## Bi(NO3)(SeO3) [C2/c]
r2SCAN+rVV10 results
average electron effective mass: 4.30 m0

## Mg2ScNb3N6 [C2/m]
r²SCAN results
shear elastic modulus: 144 GPa
Young's modulus: 359 GPa
transverse contraction ratio: 0.25
ρ: 5.97 g/cm^3
bulk modulus: 238 GPa
A^U: 0.31

## Pd-Pt-Ag compound Pd9PtAg2 [P4/mmm]
r²SCAN results
Pd 4d PDOS at EF (states/eV/Pd atom): 1.23
Pt 5d PDOS at EF (states/eV/Pt atom): 1.40
Ag 4d PDOS at EF (states/eV/Ag atom): 0.10

## Ba-Pt-Zn compound BaPt4Zn6 [P-6m2]
r²SCAN results
interband contribution to ε2 at 3 eV: 10
interband contribution to ε2 at 5 eV: 4.5

## C18H24N6O6S2 [P-1]
r2SCAN+rVV10 shifted to the HSE06 gap results
refractive index at 589 nm in a direction 16° from the b axis: 1.63
refractive index at 589 nm in a direction 19° from the a axis: 1.81
refractive index (589 nm, 13° from c): 1.91

## C3H7N9O [P21/c]
r2SCAN+rVV10 results
density of states effective mass for electrons: 8.9 m0
300 K effective density of conduction-band states NC: 6.6e+20 cm⁻³
gap to the next-higher conduction band: 0.00 eV
effective hole mass: 8.6 m0
hole DOS mass mdh: 12 m0
effective valence band density of states (300 K): 1.1e+21 cm⁻³

## Ca-Pd-Pt-Al compound Ca2Pd3PtAl4 [P-4m2]
r²SCAN results
volume per atom: 18.8 Å^3/atom

## thorium plutonium sulfide ThPuS4 [P4/mmm]
r²SCAN results
mean Bader charge on thorium atoms: 2.40 e
mean Bader charge on plutonium atoms: 2.01 e
mean Bader charge on sulfur atoms: -1.10 e

## Nb-Pd-Au compound NbPd6Au2 [P42/mnm]
r²SCAN results
mean Bader charge on niobium atoms: 1.63 e
mean Bader charge on palladium atoms: -0.15 e
mean Bader charge on gold atoms: -0.37 e

## Sr8MnFe7O24 [Pm-3m]
r2SCAN+U results
compression modulus: 164 GPa

## AgCeTeSe [R-3m]
r2SCAN+rVV10 results
Ag-site Vzz: -0.87 ×10²¹ V/m²
η of the EFG at Ag: 0.00
Te-site Vzz: -1.72 ×10²¹ V/m²
η of the EFG at Te: 0.00
Se-site Vzz: -0.64 ×10²¹ V/m²
η of the EFG at Se: 0.04

## Hf-Au-Al compound Hf2AuAl [P4/mmm]
r²SCAN results
avg. Bader vol. (Hf): 16.5 Å3
avg. Bader vol. (Au): 22.8 Å3
avg. Bader vol. (Al): 19.3 Å3